Calculated properties

the gas-phase dissociative ionization e⁻ + SnHEt → SnEt⁺ + H + 2 e⁻ was studied in r2SCAN-D4//ωB97X-D3(BJ) (remark: not checked against measurements), where its 0 K thermochemical threshold energy equals 9.33 eV.